Computed values

At the ωB97M-V//ωB97X-D3(BJ) level, gaseous FeS2⁺ (rearranged, cation of: iron disulfide) (remark: spin-contaminated) shows a ground-state spin multiplicity (2S + 1) of 4.

At the r2SCAN ΔSCF on r2SCAN+rVV10 geometries level, a C atom (in C4H8O; bonded to H, O and C, and to Si of the surface) of reacted butanal (inserted into a surface Si-Si bond) on Si(100)-(2×1), with one Cl on each dimer atom (coverage 0.85 per nm²) (remark: not checked against measurements; other products may be lower) shows a core-level C 1s binding-energy shift (relative to C bonded to H, O and C in gaseous butanal) of -2.84 eV, an initial-state part of the C 1s shift (relative to C bonded to H, O and C in gaseous butanal) of 0.07 eV and a final-state (screening) part of the C 1s shift (relative to C bonded to H, O and C in gaseous butanal) of -2.91 eV.

According to r2SCAN, a Zn atom (bonded to 4 O; 3.42 Å from the defect) at interstitial H (charge -1; as H on metal; nearest metals Ga at 1.6 Å, Zn at 1.8 Å, Zn at 2.8 Å, Ga at 2.9 Å and Ga at 2.9 Å) in amorphous Ga-Zn oxide (Ga:Zn = 1:2) (remark: such values missed their lab check; a learned potential made the glass; usually not the lowest form at this charge) has a ⁶⁷Zn quadrupolar coupling constant C_Q of -16.2 MHz and a quadrupole asymmetry parameter η of 0.72.

According to r2SCAN+rVV10//rev-vdW-DF2, the reaction Ti(NH3)CpCl3* → Ti(NH2)CpCl3* + H* on N/Ti-terminated TiN(100) (remark: this method puts whole depositions too far uphill) has a reaction energy at infinite separation of the adsorbed species of -0.60 eV.

According to LDA, AbA/CaC/AbA-stacked 3-layer WSe2 (bottom-up stacking notation, uppercase anions, clamped-ion calculation with symmetric dual-gate doping and 300 K carriers) (remark: not checked against measurements) has a proportion of carriers residing in layer 1 from the bottom for a total sheet hole density of 3×10¹³ cm⁻² of 0.25, a proportion of carriers residing in layer 2 from the bottom for a total sheet hole density of 3×10¹³ cm⁻² of 0.50, a proportion of carriers residing in layer 3 from the bottom for a total sheet hole density of 3×10¹³ cm⁻² of 0.25, a proportion of carriers residing in layer 1 from the bottom for a total sheet hole density of 1×10¹³ cm⁻² of 0.23, a proportion of carriers residing in layer 2 from the bottom for a total sheet hole density of 1×10¹³ cm⁻² of 0.55 and a proportion of carriers residing in layer 3 from the bottom for a total sheet hole density of 1×10¹³ cm⁻² of 0.23.

According to r2SCAN+rVV10//rev-vdW-DF2, MoF3_ads on molybdenum (321) (remark: the same calculation in rev-vdW-DF2 missed its lab check; some starts fell apart, so it may be short-lived) has an adsorption energy, with more negative values meaning stronger binding of -5.27 eV and an E_form (ref. Mo(s), HF(g), H2(g)) of -4.13 eV.

At the ωB97M(2)//PBE0-D3(BJ) level, the gas-phase reaction TiF4 + H2O → TiF3(OH) + HF (remark: not checked against measurements) shows an enthalpy of reaction at 298 K of 39.9 kJ mol⁻¹.

According to ωB97X-D3(BJ), gaseous NEt3 (name: triethylamine) has a Hirshfeld group charge of each CH3 of 0.01 e, a least positive Hirshfeld (stockholder) charge carried by any one CH2 group of 0.04 e, a highest Hirshfeld charge on any CH2 group of 0.06 e and a Hirshfeld atomic charge of N of -0.16 e.

According to r2SCAN+rVV10, a free-standing (001) film of 4 cation layers cut from α-PbO2-type (Pbcn) SnO2 (indexed on a 4.7 × 5.7 × 5.2 Å cell, bare) (remark: not checked against measurements; it may have no barrier to the lower form; only metastable) has a mean cation Bader charge QB in cation layer 1 from the higher-vacuum-level side of 2.47 e, a mean cation Bader charge QB in cation layer 2 from the higher-vacuum-level side of 2.59 e, a mean cation Bader charge QB in cation layer 3 from the higher-vacuum-level side of 2.59 e and a mean cation Bader charge QB in cation layer 4 from the higher-vacuum-level side of 2.47 e.

At the HSE06 on r2SCAN geometries level, an O atom (bonded to 3 In; 3.44 Å from the defect) at an O vacancy (charge 0; the missing O was bonded to 1 In, 1 Ga and 1 Zn; nearest metals Ga at 1.5 Å, In at 1.9 Å, Zn at 2.5 Å, Ga at 3.4 Å and Zn at 3.5 Å) in amorphous In-Ga-Zn oxide (In:Ga:Zn = 2:1:1) (remark: such values missed their lab check; a learned potential made the glass) shows a nuclear quadrupole coupling constant C_Q of ¹⁷O of 4.36 MHz.

According to PBEsol, m-ZrO2 (space group P21/c) with substitutional Al at 3.12% and Gd at 3.12% of cation sites plus charge-compensating vacancies at 1.56% of O sites (relaxed lattice parameters and positions (zero stress), one Zr30AlGdO63 SQS, no configurational averaging) (remark: not checked against measurements) has a smallest pseudocubic lattice constant of 5.139 Å, an intermediate edge length of the pseudocubic cell of 5.206 Å and a longest cell edge in the pseudocubic setting of 5.284 Å.

At the RPBE//rev-vdW-DF2 level, CHCHCCCH(ads) → CHCHC(ads) + CHC(ads) on mixed-terminated (Co/Si) CoSi(100) shows an intrinsic activation energy of the surface step, from the adsorbed reactant of 1.19 eV.